Computed values

formula  system  method  remark  vacuum level shift relative to the unmodified surface, referenced to the electrostatic potential deep in the slab [eV]
clean p(2×2)-reconstructed Ge(100) surface with asymmetric (buckled) dimers after uptake of 4.7 H atoms/nm²  surface unit cell of 1.28 nm²  rev-vdW-DF2//r2SCAN+rVV10  r2SCAN+rVV10 missed its lab check on level shifts  -0.03
HF-modified hydroxylated α-quartz SiO2(0001), starting from 9.7 geminal silanols per nm² and adsorbing 5.6 HF per nm²  surface unit cell of 1.44 nm²  r2SCAN+rVV10  -  -0.07
Si0.5Ge0.5(100), with OH on each dimer's Si and H on its Ge, on alternate sides of the row, after replacing 0.8 OH per nm² by Cl  surface unit cell of 1.23 nm²  HSE06//r2SCAN+rVV10  one random arrangement of the alloy; r2SCAN+rVV10 missed its lab check on level shifts  0.54
surface of amorphous Al2O3, initially clean, on which O atoms at an areal density of 5.4 nm⁻² have each been replaced with 2 Cl  surface unit cell of 1.11 nm²  rev-vdW-DF2//r2SCAN+rVV10  a rebuilt layer, which a real surface needn't reach; one patch of a glass that a learned potential made  1.17